According to r2SCAN+rVV10, Ba$_2$ScPd$_3$Sb$_4$ (No. 115) has a per-atom electron population of the occupied Ba(5p) states of 6.0, a DOS-weighted average of E − E$_F$ over occupied Ba 5p states of -13.55 eV, a per-atom electron population of the occupied Sc(3d) states of 1.8, a DOS-weighted average of E − E$_F$ over occupied Sc 3d states of -1.69 eV, a per-atom electron population of the occupied Pd(4d) states of 9.4 and a DOS-weighted average of E − E$_F$ over occupied Pd 4d states of -3.00 eV.